r²SCAN run on amorphous In-Ga-Zn-O (In:Ga:Zn = 1:1:4), O atom (bonded to 2 In and 2 Zn; 3.21 Å from the defect) at interstitial H (charge +1; as a hydroxyl; nearest metals Zn at 2.5 Å, In at 2.6 Å, Ga at 2.7 Å, In at 2.8 Å and Zn at 2.9 Å) (remark: not checked against measurements; a learned potential made the glass; without the cell's charged background, about 0.2 eV higher per unit of positive charge; with the core hole its sign may differ) finished: initial-state ΔBE(O 1s) vs. the O mean in the defect-free film = -0.02 eV, ΔEB(O 1s, initial state) with respect to the same site in the defect-free cell = -0.11 eV
r²SCAN run on amorphous In-Ga-Zn-O (In:Ga:Zn = 3:1:2), O atom (bonded to 1 In, 1 Ga and 1 Zn; 3.53 Å from the defect) at an O vacancy (charge +2; the missing O was bonded to 2 In and 1 Ga; nearest metals In at 2.2 Å, In at 2.5 Å, Ga at 3.0 Å, Ga at 3.1 Å and In at 3.3 Å) (remark: not checked against measurements; a learned potential made the glass; includes a lasting rearrangement of the glass; without the cell's charged background, about 0.2 eV higher per unit of positive charge; with the core hole its sign may differ) finished: initial-state ΔBE(O 1s) vs. the O mean in the defect-free film = -0.14 eV, ΔEB(O 1s, initial state) with respect to the same site in the defect-free cell = 0.06 eV
r²SCAN run on amorphous In-Ga-Zn oxide (In:Ga:Zn = 2:1:3), O atom (bonded to 2 In and 1 Ga; 3.19 Å from the defect) at interstitial H (charge +1; as a hydroxyl; nearest metals Zn at 2.3 Å, Zn at 2.4 Å, Ga at 2.5 Å, In at 2.9 Å and In at 2.9 Å) (remark: not checked against measurements; a learned potential made the glass; without the cell's charged background, about 0.2 eV higher per unit of positive charge; with the core hole its sign may differ) finished: initial-state ΔBE(O 1s) vs. the O mean in the defect-free film = -0.26 eV, ΔEB(O 1s, initial state) with respect to the same site in the defect-free cell = 0.03 eV
r²SCAN run on amorphous In-Zn oxide (In:Zn = 1:1), O atom (bonded to 3 In and 1 Zn; 2.86 Å from the defect) at an O vacancy (charge +2; the missing O was bonded to 2 In and 1 Zn; nearest metals In at 2.1 Å, Zn at 2.2 Å, In at 2.3 Å, Zn at 2.9 Å and In at 2.9 Å) (remark: not checked against measurements; a learned potential made the glass; without the cell's charged background, about 0.2 eV higher per unit of positive charge; with the core hole its sign may differ) finished: initial-state ΔBE(O 1s) vs. the O mean in the defect-free film = 0.27 eV, ΔEB(O 1s, initial state) with respect to the same site in the defect-free cell = 0.20 eV
r²SCAN run on a-InGaZnO4 (low density, 5.24 g/cc), O atom (bonded to 1 In, 1 Ga and 1 Zn; 3.07 Å from the defect) at an O vacancy holding two H (charge 0; as two H on metals; the missing O was bonded to 2 In and 2 Zn; nearest metals In at 1.9 Å, In at 2.2 Å, Zn at 2.3 Å, Zn at 2.3 Å and Ga at 3.4 Å) (remark: not checked against measurements; a learned potential made the glass; with the core hole its sign may differ) finished: initial-state ΔBE(O 1s) vs. the O mean in the defect-free film = -0.53 eV, ΔEB(O 1s, initial state) with respect to the same site in the defect-free cell = -0.02 eV
r²SCAN run on amorphous indium zinc oxide with an atomic In:Zn ratio of 1:2, O atom (bonded to 4 In; 3.15 Å from the defect) at interstitial H (charge +1; as a hydroxyl; nearest metals Zn at 2.4 Å, Zn at 2.6 Å, Zn at 2.6 Å, In at 2.7 Å and In at 2.8 Å) (remark: not checked against measurements; a learned potential made the glass; without the cell's charged background, about 0.2 eV higher per unit of positive charge; with the core hole its sign may differ) finished: initial-state ΔBE(O 1s) vs. the O mean in the defect-free film = -0.34 eV, ΔEB(O 1s, initial state) with respect to the same site in the defect-free cell = 0.11 eV
r²SCAN run on amorphous Ga-Zn oxide (Ga:Zn = 2:1), O atom (bonded to 2 Ga and 1 Zn; 2.49 Å from the defect) at an O vacancy holding two H (charge 0; as two H on metals; the missing O was bonded to 3 Ga; nearest metals Ga at 1.9 Å, Ga at 2.0 Å, Ga at 2.4 Å, Ga at 3.3 Å and Ga at 3.4 Å) (remark: not checked against measurements; a learned potential made the glass; with the core hole its sign may differ) finished: initial-state ΔBE(O 1s) vs. the O mean in the defect-free film = 0.15 eV, ΔEB(O 1s, initial state) with respect to the same site in the defect-free cell = -0.05 eV
r²SCAN run on amorphous In-Ga-Zn-O (In:Ga:Zn = 4:1:1), O atom (bonded to 3 In; 3.29 Å from the defect) at an O vacancy (charge 0; the missing O was bonded to 1 In, 1 Ga and 2 Zn; nearest metals Ga at 1.6 Å, In at 1.7 Å, Zn at 2.4 Å, Zn at 2.5 Å and Zn at 3.5 Å) (remark: not checked against measurements; a learned potential made the glass; with the core hole its sign may differ) finished: initial-state ΔBE(O 1s) vs. the O mean in the defect-free film = -0.80 eV, ΔEB(O 1s, initial state) with respect to the same site in the defect-free cell = 0.06 eV
r²SCAN run on amorphous In-Ga-Zn oxide (In:Ga:Zn = 1:2:1), O atom (bonded to 1 In and 2 Ga; to 1 In and 3 Ga without the defect; 3.52 Å from the defect) at interstitial H (charge -1; as a hydroxyl; nearest metals Ga at 2.5 Å, Ga at 2.6 Å, Zn at 2.6 Å, In at 2.8 Å and Ga at 2.8 Å) (remark: not checked against measurements; a learned potential made the glass; it may ionize in a larger cell; metals trap two of the electrons, and in HSE06 such forms are almost never as stable as charge +1; without the cell's charged background, about 0.2 eV higher per unit of positive charge; with the core hole its sign may differ) finished: initial-state ΔBE(O 1s) vs. the O mean in the defect-free film = -0.42 eV, ΔEB(O 1s, initial state) with respect to the same site in the defect-free cell = -0.10 eV
r²SCAN run on amorphous In-Zn oxide (In:Zn = 1:5), O atom (bonded to 3 Zn; to 1 In and 3 Zn without the defect; 1.58 Å from the defect) at interstitial H (charge -1; as a hydroxyl; nearest metals Zn at 2.3 Å, Zn at 2.3 Å, In at 2.5 Å, Zn at 2.6 Å and Zn at 2.6 Å) (remark: not checked against measurements; a learned potential made the glass; it may ionize in a larger cell; metals trap two of the electrons, and in HSE06 such forms are almost never as stable as charge +1; includes a lasting rearrangement of the glass; without the cell's charged background, about 0.2 eV higher per unit of positive charge; with the core hole its sign may differ) finished: initial-state ΔBE(O 1s) vs. the O mean in the defect-free film = -0.30 eV, ΔEB(O 1s, initial state) with respect to the same site in the defect-free cell = -0.21 eV
r²SCAN run on amorphous In-Ga-Zn-O (In:Ga:Zn = 2:2:1), O atom (bonded to 1 In, 1 Ga and 1 Zn; 3.74 Å from the defect) at interstitial H (charge -1; as H on metal; nearest metals Zn at 1.7 Å, Ga at 1.7 Å, Ga at 3.1 Å, Ga at 3.4 Å and Zn at 3.5 Å) (remark: not checked against measurements; a learned potential made the glass; usually not the lowest form at this charge; without the cell's charged background, about 0.2 eV higher per unit of positive charge; with the core hole its sign may differ) finished: initial-state ΔBE(O 1s) vs. the O mean in the defect-free film = 0.24 eV, ΔEB(O 1s, initial state) with respect to the same site in the defect-free cell = 0.03 eV
r²SCAN run on amorphous indium gallium oxide with an atomic In:Ga ratio of 1:2, O atom (bonded to 3 Ga; 3.93 Å from the defect) at an O vacancy holding two H (charge +2; as one H on metal and a hydroxyl; the missing O was bonded to 4 Ga; nearest metals Ga at 1.8 Å, Ga at 2.0 Å, Ga at 2.2 Å, Ga at 2.2 Å and Ga at 3.3 Å) (remark: not checked against measurements; a learned potential made the glass; without the cell's charged background, about 0.2 eV higher per unit of positive charge; with the core hole its sign may differ) finished: initial-state ΔBE(O 1s) vs. the O mean in the defect-free film = -0.01 eV, ΔEB(O 1s, initial state) with respect to the same site in the defect-free cell = 0.02 eV